Calculated properties

When a magnesium–potassium defect pair (Mg_Si–K_i) in alpha-quartz SiO2 (charge 0, spin 1/2, about C1 symmetry, nucleus: Si with 4 O at 1.59 to 1.66 Å, 3.65 Å from the atom with the most spin) is calculated with PBEsol on HSE06 geometries (remark: HSE06, which gave the structure, may spread the hole too far; the isotropic part lacks core polarization), the Fermi-contact hyperfine coupling a for silicon-29 is 6.32 MHz and the anisotropic part b of the silicon-29 hyperfine interaction (where A∥ = a + 2b) is -1.89 MHz.
We ran r2SCAN+rVV10 on one triplet O2 molecule in BSG dielectric containing four boron atoms per 15 silicon atoms (represented by Si30B8O72) (at one cell's bottleneck, in a ring of 8 Si, 2 B and 10 O atoms, centred 1.85 Å from the nearest atom of the undisturbed glass, closest contact O to O 2.44 Å) (remark: not checked against measurements; the glass is a bond-switching model; the search can miss sites where the gas takes an electron or reacts) and found that its energy barrier for permeation from the gas phase to the highest saddle point on the most favourable path through the glass is 0.76 eV, its bottleneck energy of the easiest diffusion path through the glass, relative to the most stable site is 1.09 eV and its zero-point energy correction to the permeation barrier is 0.05 eV.